DFT results

Arsenic on the silicon site (site 7 of 8) in ordered Hf$_{0.25}$Ti$_{0.75}$Si (Pm) (12.5% As) was studied in GGA-PBEsol, where its near-Fermi-level density of states (DOS, window half-width ≈ 0.4 eV) equals 0.408 states/eV per atom. Within HSE03, HgCd$_2$S$_2$Te (11-20) (P3m1) (6.4 Å film) is found to have a calculated lowest direct bandgap of 1.952 eV. Within PBEsol+D3(BJ), a sheet of ordered InTe$_{0.5}$Se$_{0.5}$ (R3m) (3 layers) (remark: doubtful) is found to have an ionization potential (IP) of 4.77 eV. Within PET-OMat-S (machine-learned potential), a neutral Co-on-Al antisite in CuCoAl2 (P4/mmm) (32-atom cell, from the pure elements) is found to have a defect formation energy of 1.08 eV. The (11-20) surface of Cu-Al compound Cu$_4$Al$_3$ (R-3m) (5.4 Å film) was studied in PET-OMat-S (machine-learned potential), where its surface energy σ equals 1.19 J/m². Within RPBE, the (10-10) surface of lithium tin fluoride Li$_2$SnF$_6$ (P-31m) (8.7 Å film) is found to have an ionization potential (IP) of 8.46 eV. Within GGA-PBEsol, the (100) surface of indium aluminum phosphide In$_2$AlP$_3$ (I-4m2) (6.1 Å film) is found to have a conduction band minimum below the vacuum level of 4.89 eV. CrB-type NiZr was studied in GGA-PBEsol, where its near-Fermi-level density of states (DOS, window half-width ≈ 0.2 eV) equals 0.704 states/eV per atom and its average electron speed at the Fermi level equals 3.106 10⁵ m/s. Within GGA-PBE, the (100) surface of Ti-Ni-Al compound TiNiAl$_2$ (I4/mmm) (6.5 Å film) is found to have a mean NN distance of 2.583 Å, a z$_{max}$ − z$_{min}$ of the slab's atomic positions of 4.821 Å and a minimum distance between any two atoms of 2.468 Å. The (101) surface of barium cobalt arsenide BaCo$_2$As$_2$ (I4/mmm) (3.7 Å film) was studied in GGA-PBEsol, where its work function equals 4.23 eV. Within GGA-PBEsol, niobium on the zirconium site in cubic ZrN (1 in 16) is found to have a unit-cell parameter a of 4.541 Å, a ⟨d⟩ from the doped site to its 6 NNs of 2.272 Å and an atomic volume change ΔΩ/Ω$_0$ of -0.720 %. Within GGA-PBE, the (100) surface of yttrium aluminum silicide Y$_2$AlSi$_2$ (Immm) (6.1 Å film) (remark: doubtful) is found to have a near-Fermi-level density of states (DOS, window half-width ≈ 0.2 eV) of 0.702 states/eV per atom. Within GGA-PBE, niobium on the titanium site in titanium oxide TiO$_2$ (P3$_1$21) (1 in 9) (remark: doubtful) is found to have a net spin magnetic moment per cell of 0.000 μB and a max. atomic spin moment m$_s$ of 0.000 μB. Within GGA-PBEsol, a sheet of SnHfSe$_2$S$_2$ is found to have a work function of 6.10 eV. A neutral aluminum vacancy in CuPt-ordered In$_{0.5}$Al$_{0.5}$P (28-atom cell, from the pure elements) was studied in GGA-PBEsol, where its defect formation energy equals 3.68 eV. BC8 Sn (110) (8.4 Å film, hydrogen-capped) was studied in GGA-PBE (remark: doubtful: the gap is so narrow that the bands may be crossed or inverted), where its calculated lowest direct bandgap equals 0.024 eV. Measurements on bulk Sn (α, Fd-3m) find a band gap of 0.0 eV (300 K). Within PW91, a (100) film of ordered W$_{0.5}$Mo$_{0.5}$Si$_2$ (about 8 Å thick ({001} on the underlying tetragonal axes), with Ge for the outermost Si) is found to have a work function of 4.29 eV. Within GGA-PBEsol, zirconium on the hafnium site (site 5 of 5) in ordered Hf$_{1.75}$Ti$_{0.25}$CN (Pmm2) (1 in 14) is found to have a near-Fermi-level density of states (DOS, window half-width ≈ 0.4 eV) of 0.197 states/eV per atom. Within GGA-PBE, the Y-Ag-Au-In compound YAg$_2$Au$_2$In (Imm2) is found to have a near-Fermi-level density of states (DOS, window half-width ≈ 0.4 eV) of 0.168 states/eV per atom. A sheet of ReWMoS$_5$Se was studied in GGA-PBEsol, where its mixing enthalpy ΔH$_{mix}$ with respect to Mo$_2$ReS$_5$Se and W$_2$ReS$_5$Se in the same 2D structure equals 4.963 meV/atom. Boron on the carbon site in zinc-blende SnC (12.5% B) was studied in GGA-PBEsol, where its unit-cell parameter a equals 5.063 Å, its ⟨d⟩ from the doped site to its 4 NNs equals 2.202 Å and its atomic volume change ΔΩ/Ω$_0$ equals 1.801 %. Within GGA-PBEsol, the (11-20) surface of titanium sulfide TiS (P-6m2) (6.4 Å film) is found to have a work function of 3.78 eV. Within PBE+D3(BJ), a neutral Br-on-I antisite in CsCaI2Br (Pmmm) (30-atom cell, from the pure elements) (remark: doubtful: it includes the strain energy of another functional's geometry) is found to have a defect formation energy of -0.43 eV. Within DFT-LDA, arsenic on the sulfur site (site 4 of 4) in hafnium tin sulfide HfSnS$_4$ (P3m1) (6.25% As) (remark: doubtful) is found to have a net spin magnetic moment per cell of 0.246 μB and a max. atomic spin moment m$_s$ of 0.048 μB.